Calculated properties

CuBr-IV (P4/nmm)
functional: rev-vdW-DF2
net magnetization: 0.00 μB/atom

Cl4 Ga1 Hg1 (P-1)
functional: PBE+D3
net magnetization: 0.00 μB/atom

Tl2PtSnSe4 (I4/mcm)
functional: r2SCAN+rVV10
volumetric mass density: 7.97 g/cc
ΔE vs. competing phases: 54 meV atom⁻¹
atomization energy per atom: 3.58 eV/atom

B14Se5 (P1)
functional: DFT-HSE06
computed minimum vertical gap between the valence and conduction bands: 1.04 eV

Bi2 O2 S1 (I4/mmm)
functional: DFT (LDA)
volume: 16.9 Å^3/atom

Br4 La1 Tl1 (R-3m)
functional: DFT-r2SCAN
net magnetization: 0.00 μB/atom

Li2ZnO2 (Cc)
functional: DFT-r2SCAN
volumetric mass density: 3.96 g/cc
ΔE vs. competing phases: 57 meV atom⁻¹
atomization energy per atom: 3.87 eV/atom

Mn1 O5 Sr2 Tl1 (P4/mmm)
functional: r2SCAN+U
volumetric mass density: 6.91 g/cc
ΔE vs. competing phases: 37 meV atom⁻¹

Co3 Mn1 N1 (Pm-3m)
functional: DFT-r2SCAN
ΔE vs. competing phases: 86 meV atom⁻¹
electronic density of states at the Fermi level N(EF): 0.22 per eV per atom

Cs1 Pa1 Se3 (Pm-3m), element: Cs
functional: PBEsol, harmonic
PBEsol rms displacement of Cs along one axis at 0 K: 0.0518 angstrom
PBEsol rms displacement of Cs along one axis at 298 K: 0.157 angstrom

NaLuBr4 (P2/c)
functional: r2SCAN+rVV10
formation energy: -1.96 eV/atom

CsLuZnS3 (Cmcm)
functional: DFT-HSE06
computed minimum vertical gap between the valence and conduction bands: 3.79 eV